Computed values

formula & space group & functional & result & measured \\
\hline
vacancy-ordered double perovskite cesium hexaiodostannate(IV) & - & GW (G0W0 from HSE06) & computed smallest direct band-gap energy E$_g$,dir 1.77 eV; Z factor at the valence band edge 0.77; quasiparticle weight at the conduction band minimum 0.80; computed fundamental gap including spin–orbit effects 1.68 eV; computed E$_g$^dir (with SOC) 1.68 eV & - \\
HfZr$_2$Ni$_4$Bi$_2$Sb$_2$ & I$\bar{4}$2m & HSE06 & computed smallest direct band-gap energy E$_g$,dir 1.38 eV; computed fundamental gap including spin–orbit effects 0.52 eV; computed E$_g$^dir (with SOC) 1.30 eV & - \\
Sr$_2$GaRhO$_5$ & Cmc2$_1$ & HSE06 & computed smallest direct band-gap energy E$_g$,dir 3.07 eV; computed fundamental gap including spin–orbit effects 3.04 eV & - \\
Tl$_2$Pd$_3$PtS$_6$ & P$\bar{3}$m1 & HSE06 & computed smallest direct band-gap energy E$_g$,dir 1.85 eV; computed fundamental gap including spin–orbit effects 1.45 eV; computed E$_g$^dir (with SOC) 1.82 eV & - \\
Ga$_2$V$_3$O$_8$ & C2/c & HSE06 & computed smallest direct band-gap energy E$_g$,dir 2.00 eV & - \\
LiGaHfBr$_6$ & P$\bar{3}$1c & HSE06 & computed smallest direct band-gap energy E$_g$,dir 3.09 eV; computed fundamental gap including spin–orbit effects 2.75 eV; computed E$_g$^dir (with SOC) 3.03 eV & - \\
Cs$_2$Gd$_2$TeS$_3$ & P3m1 & r2SCAN+rVV10 & computed smallest direct band-gap energy E$_g$,dir 1.29 eV; computed fundamental gap including spin–orbit effects 1.07 eV & - \\
CsNaTcBr$_6$ & P$\bar{3}$1c & HSE06 & computed smallest direct band-gap energy E$_g$,dir 3.00 eV & - \\
CsCuThSe3 & Cmcm & HSE06 & computed smallest direct band-gap energy E$_g$,dir 2.60 eV; computed fundamental gap including spin–orbit effects 2.49 eV; computed E$_g$^dir (with SOC) 2.57 eV & - \\
CeCl3·7H2O & P-1, #2 & HSE06 & computed smallest direct band-gap energy E$_g$,dir 4.76 eV & - \\
ordered SrSe$_{0.75}$S$_{0.25}$ & P4/mmm & HSE06 & computed smallest direct band-gap energy E$_g$,dir 3.10 eV; computed fundamental gap including spin–orbit effects 2.96 eV; computed E$_g$^dir (with SOC) 2.96 eV & - \\
Cd$_2$PdPuO$_6$ & C2/m & HSE06 & computed smallest direct band-gap energy E$_g$,dir 2.04 eV & - \\
RbIF$_6$ & R$\bar{3}$ & HSE06 & computed smallest direct band-gap energy E$_g$,dir 5.26 eV; computed fundamental gap including spin–orbit effects 4.79 eV; computed E$_g$^dir (with SOC) 4.83 eV & - \\
type-V clathrate Si & P63/mmc & HSE06 & computed smallest direct band-gap energy E$_g$,dir 1.98 eV; computed fundamental gap including spin–orbit effects 1.97 eV & Si (Fd-3m): smallest direct gap 3.48 eV, band gap 1.11 eV (300 K) \\
Ca$_2$VO$_3$ & Immm & HSE06 & computed smallest direct band-gap energy E$_g$,dir 3.72 eV & - \\
LiTi$_2$N$_3$ & Immm & HSE06 & computed smallest direct band-gap energy E$_g$,dir 1.78 eV; computed fundamental gap including spin–orbit effects 1.00 eV & - \\